When Ba₃SrSn₄O₁₂ [Pmm2] (under uniaxial strain of -1.2% in the [100] direction) is calculated with DFT (PBEsol), the lattice constant a is 5.733 Å, the lattice constant b is 8.209 Å, the lattice constant c is 5.847 Å, the density is 7.038 g/cm³, the mean distance to the nearest neighbour is 2.184 Å and the shortest distance from Sr to its first shell of neighbours is 2.606 Å.

We ran DFT (PBEsol) on Ba2ZrSnO6 [Fm-3m] (at 6 GPa) and found that its lattice constant a is 8.223 Å, its density is 6.936 g/cm³ and its mean distance to the nearest neighbour is 2.222 Å.